Calculated properties

According to PET-OMAD-S (machine-learned potential), LuZn$_{4}$ in I4/mmm, no. 139 (remark: without LO-TO splitting) has a maximum zone-center phonon frequency (no LO-TO splitting) of 264 cm⁻¹.